DFT results

| Compound | Case | Functional | Remark | Contribution of (210) facets to the total surface area [%] |
|---|---|---|---|---|
| Wulff shape of antipolar orthorhombic (Pbca) HfO2 | long axis a, with water at a chemical potential of -1.5 eV from a free molecule's energy at 0 K, built from the faces (001), (010), (011), (100), (201), (210), (211) | r2SCAN+rVV10 | not checked against measurements | 10 |